DFT results

| compound | space group | case | method | remark | result |
|---|---|---|---|---|---|
| Co4HfSi4Ta | No. 65 | - | r2SCAN | - | density ρ 9.219 g/cm³; mean distance to the closest neighbouring atom 2.329 Å; unit-cell parameter a 5.154 Å; b-axis lattice constant 9.595 Å; lattice parameter c 5.154 Å; average Ta-site bond length (16 nearest neighbors) 2.916 Å |
| Se4Tl3V | No. 217 | - | r2SCAN | - | cell volume per atom 30.0 A^3/atom |
| CaPbO2S | P4mm | - | LAK | - | density of states within about 0.2 eV of the Fermi energy 0.173 states/eV per atom |
| RuTi5 | No. 65 | +2% uniaxial strain along [100] | PBEsol | - | cell volume per atom 15.9 A^3/atom |
| SrCaHf2N4 | P4mm | - | r2SCAN | - | lowest zone-center optical phonon frequency (negative if imaginary) -60.39 cm⁻¹; ⟨ε_∞⟩ 6.003; zero-frequency electronic refractive index (directional average) 2.450; extraordinary minus ordinary refractive index 0.035 |
| WCrO4 | Immm | - | PBEsol+SOC | - | net magnetic moment μ 0.00 μ_B/atom |
| ordered Mg0.5Zn0.5O | No. 129 | 4 + 4 superlattice | r2SCAN | - | directionally averaged lattice thermal conductivity κ_L at 300 K 10.84 W/(m K); basal-plane (⊥ c) lattice thermal conductivity at T = 300 K 11.55 W/(m K); lattice contribution to the c-axis thermal conductivity at 300 K 9.413 W/(m K); direction-averaged lattice contribution to the thermal conductivity at 300 K with every element isotopically pure 11.06 W/(m K) |
| ordered Mg0.6Zn0.4O | No. 166 | -0.8% biaxial strain in the (0001) plane | GAM | - | energy difference ΔE with respect to the unstrained lattice 1.674 meV atom⁻¹; average of the two in-plane principal stresses (tension taken as positive) -2.813 GPa |
| Au2Cs3I | No. 71 | - | PBEsol | - | bulk modulus B_0 10 GPa |
| B4Ga3P7 | No. 119 | at 1.5 GPa | PBEsol | - | calculated min. direct gap 0.229 eV |
| AsCaCdNa | No. 216 | - | HSEsol | doubtful: the k-points may have missed a band edge, or a crossing of bands | calculated band gap 0.24 eV |
| CCdN2 | No. 166 | -1.5% uniaxial strain along [11-20] | HISS | - | calculated band gap 4.18 eV |
| CNNbTi | No. 25 | - | MACE-MPA-0 (machine-learned potential) | without LO-TO splitting | highest Γ-point phonon frequency 531 cm⁻¹ |
| LuScTa2O8 | I-4m2 | - | MACE-MPA-0 (machine-learned potential) | - | lowest zone-center optical phonon frequency (negative if imaginary) -73.52 cm⁻¹ |
| MgZn3Se2Te2 | P3m1 | at 2 GPa | r2SCAN | - | lowest zone-center optical phonon frequency (negative if imaginary) 28.90 cm⁻¹ |
| As2La2Ni | No. 139 | - | PBEsol | without LO-TO splitting | highest Γ-point phonon frequency 341 cm⁻¹ |
| Pb2PtRhTi2 | No. 187 | - | rev-vdW-DF2 | - | density of states within about 0.2 eV of the Fermi energy 0.789 states/eV per atom |
| C3Ga4 | No. 166 | - | r2SCAN | - | calculated band gap 0.52 eV |
| ordered Fe5Si0.5Ge0.5 | No. 12 | - | PBEsol | - | formation enthalpy -0.18 eV per atom |
| Cd2Pb3S3Se2 | No. 44 | - | HSE06 | - | cell volume per atom 32.9 A^3/atom |
| CuOSc3 | No. 221 | - | r2SCAN | - | cell volume per atom 16.1 A^3/atom |
| S4Sc2Zr | No. 65 | - | rVV10 | - | density of states within about 0.2 eV of the Fermi energy 0.491 states/eV per atom |
| As2Cd | No. 98 | -0.75% uniaxial strain along [110] | TM | - | cell volume per atom 24.4 A^3/atom |
| BiCdK3MgO6 | No. 5 | - | HSEsol | - | calculated min. direct gap 3.159 eV; G_H 50.03 GPa; E_VRH 127.2 GPa; ν_H 0.271; longitudinal acoustic velocity (polycrystalline average) 5.372 km s⁻¹; transverse wave speed c_T in a polycrystalline solid 3.009 km s⁻¹ |